Computed values

thermal ALD of TaSi2 on Si-terminated TaSi2(10-12) from TaI5, then SiHCl3, then H2, doses: 10 Pa for 2 s then 100 Pa for 10 s then 100 Pa for 10 s, with 5 s purges; a mean-field microkinetic model on rev-vdW-DF2 (worse than guessing on published processes) (remark: this model missed its lab check; growth from the precursor alone may be false; saturation is unsure, as dense layers rebuild the surface; no growth of TaSi2; that may be false, as this functional puts deposition too far uphill); net Si deposition per ALD cycle at 200 °C 0.00 atoms/nm²; net Ta deposition per ALD cycle at 200 °C 0.00 atoms/nm²